When a palladium interstitial defect in ferroelectric orthorhombic hafnium oxide (at the lowest point of the migration energy curve) is calculated with GGA-PBEsol (remark: not checked against measurements), the algebraically smallest eigenvalue of Pij, the elastic dipole tensor, in the 0 charge state (positive if the crystal expands) is 11.4 eV, the P2 (q = 0), elastic dipole tensor eigenvalue with P1 ≤ P2 ≤ P3 (positive for expansion) is 20.3 eV and the largest principal value of the elastic dipole tensor in charge state 0 (positive for lattice expansion) is 29.0 eV.
When an arsenic-for-nitrogen substitution in GaN (gallium nitride) (energetically preferred configuration in each charge state) is calculated with DD-r2SCAN (remark: not checked against measurements), the lowest principal value of the elastic dipole tensor for q = +1, EF = E_VBM (positive = expansive) is 17.6 eV, the elastic dipole P_mid (intermediate eigenvalue, positive for outward expansion of the crystal), charge +1, EF = VBM is 23.5 eV and the largest principal elastic dipole component, q = +1, Fermi level referenced to and set at the VBM (positive sign for lattice dilation) is 25.0 eV.
We ran HSEsol on a vacancy of Zn next to interstitial H in wurtzite ZnO [P63mc] (in its lowest form at each charge) (remark: not checked against measurements) and found that its lowest principal value of the elastic dipole tensor for q = -1, EF = E_VBM (positive = expansive) is -2.0 eV, its elastic dipole P_mid (intermediate eigenvalue, positive for outward expansion of the crystal), charge -1, EF = VBM is -0.9 eV and its largest principal elastic dipole component, q = -1, Fermi level referenced to and set at the VBM (positive sign for lattice dilation) is -0.2 eV.
We ran r²SCAN on a rhodium interstitial defect in 4H-silicon carbide (energetically preferred configuration in each charge state) (remark: not checked against measurements) and found that its lowest principal value of the elastic dipole tensor for q = -1, EF = E_VBM (positive = expansive) is 23.1 eV, its elastic dipole P_mid (intermediate eigenvalue, positive for outward expansion of the crystal), charge -1, EF = VBM is 23.1 eV and its largest principal elastic dipole component, q = -1, Fermi level referenced to and set at the VBM (positive sign for lattice dilation) is 27.8 eV.
When a carbon-for-aluminum substitution neighboring interstitial oxygen in alpha-alumina (energetically preferred configuration in each charge state) is calculated with r²SCAN (remark: not checked against measurements), the lowest principal value of the elastic dipole tensor for q = +1, EF = E_VBM (positive = expansive) is 11.2 eV, the elastic dipole P_mid (intermediate eigenvalue, positive for outward expansion of the crystal), charge +1, EF = VBM is 15.6 eV and the largest principal elastic dipole component, q = +1, Fermi level referenced to and set at the VBM (positive sign for lattice dilation) is 18.5 eV.
We ran DD-r2SCAN on zinc on a lattice site neighboring a copper interstitial defect in Si (silicon) (energetically preferred configuration in each charge state) and found that its algebraically smallest eigenvalue of Pij, the elastic dipole tensor, in the 0 charge state (positive if the crystal expands) is -0.8 eV, its P2 (q = 0), elastic dipole tensor eigenvalue with P1 ≤ P2 ≤ P3 (positive for expansion) is 5.2 eV and its largest principal value of the elastic dipole tensor in charge state 0 (positive for lattice expansion) is 8.8 eV.
We ran HSE on Co on Ti's site in anatase TiO2 [I41/amd] (in its lowest form at each charge) (remark: the supercell may bias an open shell's anisotropy; not checked against measurements) and found that its lowest principal value of the elastic dipole tensor for q = -1, EF = E_VBM (positive = expansive) is -0.3 eV, its elastic dipole P_mid (intermediate eigenvalue, positive for outward expansion of the crystal), charge -1, EF = VBM is 1.5 eV and its largest principal elastic dipole component, q = -1, Fermi level referenced to and set at the VBM (positive sign for lattice dilation) is 3.9 eV.
We ran DD-r2SCAN on an oxygen-site vacancy neighboring an oxygen-site vacancy in ordered Hf0.5Zr0.5O2 [Pc] (ordered alloy, ground-state structure in each charge state) (remark: not checked against measurements) and found that its lowest principal value of the elastic dipole tensor for q = +2, EF = E_VBM (positive = expansive) is -8.5 eV, its elastic dipole P_mid (intermediate eigenvalue, positive for outward expansion of the crystal), charge +2, EF = VBM is -2.3 eV and its largest principal elastic dipole component, q = +2, Fermi level referenced to and set at the VBM (positive sign for lattice dilation) is 0.9 eV.